Simulation summary

compound & space group & system & functional & result \\
\hline
ordered InSe0.5S0.5 & - & 2D sheet, bilayer, 0° twist, S at the hollow site & HSE06@PBE & calculated smallest direct gap 1.907 eV \\
tetragonal MnSnNi6 & P4/mmm & superlattice with a 2 + 2 repeat & PBEsol+DMFT & largest lasting moment of a d shell in the paramagnet 3.385 μB; largest instantaneous moment of a d shell 3.579 μB \\
monoclinic Ag2ScAlO4 & P2/c & superlattice with a 2 + 2 repeat & PBEsol & elastic Debye temperature 421.2 K \\
orthorhombic CoNiFe2 & Imm2 & - & EAM (force field) & volume 11.3 Å³/atom \\
rhombohedral ordered RuSi0.5Ge0.5 & R-3m & superlattice with a 4 + 4 repeat & r2SCAN & density of states within about 0.4 eV of the Fermi level 0.190 states/eV per atom \\
tetragonal RhAuIn4 & P4/mmm & - & HSE06 & energy of formation -0.38 eV/atom \\
tetragonal TaWCo8Cu2 & P-4m2 & superlattice with a 1 + 1 repeat & PBEsol & volume 11.2 Å³/atom \\
BaAg2Ge2 & I4/mmm & - & WC & calculated band gap 0.00 eV \\